Q: What does PBEsol give for Sn3Si3N8 in Pm?
A: The theoretical band gap is 1.42 eV.